Computed values

rutile TiO₂ with 2 La_Ti and 1 V_O per 16-f.u. cell, lowest arrangement found, stress-free, space group P1, the ideal rutile cell's axes a ≤ b by r2SCAN+rVV10 (remark: not checked against measurements; the rutile cell is partly reconstructed; the rutile cell can't hold a distortion that may lower it; another form of the cell is lower in this method) => maximum lattice angle deviation from 90° 4.3 degrees